{"formula": "α-cristobalite SiO2(101) with 4.9 single silanols per nm²", "case": "band of the bend of CH bonded to two C and Ir (the highest in wavenumber of 5 such; 3 modes per cell) at the reacting site after the step O-H* + Ir(MeCp)(chd) → O-Ir(chd)* + MeCpH (chd = 1,3-cyclohexadiene), 1.6 nm² cell", "xc": "GGA-PBEsol", "remark": "not checked against measurements; the product may have lower forms", "out-of-plane IR intensity per cell [km/mol]": 3.1}
{"formula": "monoclinic HfO2(001) after amination, bearing bridging NH2 at 3.8 nm⁻² and bridging OH at 3.8 nm⁻²", "case": "band of the rock of NH2 bonded to two Hf (one mode per cell) at the reacting site after the step N-H* + MoO2Cl2 → N-MoO2Cl* + HCl, A_cell = 1.1 nm²", "xc": "rev-vdW-DF2", "remark": "not checked against measurements; the product may have lower forms", "out-of-plane IR intensity per cell [km/mol]": 2.8}
{"formula": "H-passivated Si(001)-2×1", "case": "band of the bend of SiH bonded to two Si and Sn (the lower in wavenumber of 2 such; one mode per cell) at the reacting site after the step H* + H* → H2(g) (at neighbouring atoms of two dimers in one row (Si-H and Sn-H)), A_cell = 2.4 nm²", "xc": "rev-vdW-DF2", "remark": "not checked against measurements; the product may have lower forms", "out-of-plane IR intensity per cell [km/mol]": 0.1}
{"formula": "clean Ir(111)", "case": "band of the bend of CH bonded to two C and Ru (mixed with the C-C stretch of CH bonded to two C and Ru; the highest in wavenumber of 6 such; 2 modes per cell) at the reacting site after the step RuCp2 → Ru(C5H5)* + C5H5*, A_cell = 1.0 nm²", "xc": "rev-vdW-DF2", "remark": "not checked against measurements; the product may have lower forms", "out-of-plane IR intensity per cell [km/mol]": 0.0}
{"formula": "clean Mo(110)", "case": "band of the C-H stretch of CH3 bonded to N (the lower in wavenumber of 2 such; 2 modes per cell) at the reacting site before the step NMe2* + H* → HNMe2 (earlier: HNMe2 dissociates at a bond to H), A_cell = 1.1 nm²", "xc": "rev-vdW-DF2", "remark": "not checked against measurements", "out-of-plane IR intensity per cell [km/mol]": 10}
{"formula": "clean Ru(0001)", "case": "band of the bend of CH bonded to two C and Ru (the 6th highest in wavenumber of 6 such; 3 modes per cell) at the reacting site before the step C5H5* → C5H4* + H* (earlier: Cp is adsorbed alone), A_cell = 1.0 nm²", "xc": "rev-vdW-DF2", "remark": "not checked against measurements", "out-of-plane IR intensity per cell [km/mol]": 14}
{"formula": "hydroxylated α-Al2O3(0001) surface with 15.3 bridging OH groups per nm²", "case": "band of the O-H stretch of hydrogen-bonded OH bonded to two Al (the higher in wavenumber of 2 such; one mode per cell) at the reacting site after the step O-H* + O-HfCl3* → (O)2HfCl2* + HCl (earlier: HfCl4 binds at O-H and loses Cl as HCl), A_cell = 1.4 nm²", "xc": "rev-vdW-DF2", "remark": "not checked against measurements; the product may have lower forms", "out-of-plane IR intensity per cell [km/mol]": 0.2}
{"formula": "amorphous InGaZnO4 surface with 6.9 OH groups per nm²", "case": "band of the Zr-Cl stretch of Cl bonded to Zr (one mode per cell) at the reacting site before the step O-ZrCl3* + H2O → O-ZrCl2(OH)* + HCl (earlier: ZrCl4 binds at O-H and loses Cl as HCl), A_cell = 1.2 nm²", "xc": "r2SCAN+rVV10", "remark": "not checked against measurements; one small patch, and a learned potential made the glass; other bonds also changed, which the equation doesn't show", "out-of-plane IR intensity per cell [km/mol]": 55}
{"formula": "β-Si3N4(0001) with 6.0 NH2 and 6.0 NH per nm²", "case": "band of the C-H stretch of CH3 bonded to N (mixed with the antisymmetric C-H stretch of CH3 bonded to N; the higher in wavenumber of 2 such; 2 modes per cell) at the reacting site before the step N-Hf(NH2)(NMe2)2* + NH3 → N-Hf(NH2)2(NMe2)* + HNMe2 (earlier: Hf(NMe2)4 binds at N-H and loses NMe2 as HNMe2, then NH3 replaces the grafted group's NMe2 with NH2, releasing HNMe2), 1.5 nm² cell", "xc": "GGA-PBEsol", "remark": "not checked against measurements; rough, from few k-points", "per-cell infrared absorption intensity summed over x and y in the surface plane [km/mol]": 34}